Simulation summary

At the HSE06 level, In4GaP4Sb (space group R3m) shows a calculated energy band gap of 0.00 eV.

At the PET-OMat-S (machine-learned potential) level, half-Heusler IrTiAs (space group F-43m, #216) shows a lowest ω_opt(Γ) (< 0 if imaginary) of 183.1 cm-1, a directionally averaged lattice thermal conductivity κ_L at 300 K of 22.02 W/(m K) and a directionally averaged lattice thermal conductivity at 300 K without isotope scattering of 22.34 W/(m K).

At the PET-MAD-S 1.6 (machine-learned potential) level, Zn3SrSi (space group I4mm, #107) (remark: without LO-TO splitting) shows a highest optical phonon frequency at Γ of 278 cm-1.

At the PET-OMat-S (machine-learned potential) level, RhTeS2 (space group C2/m, #12) (under biaxial strain of +2.4% in the (001) plane) shows a lowest ω_opt(Γ) (< 0 if imaginary) of 58.19 cm-1.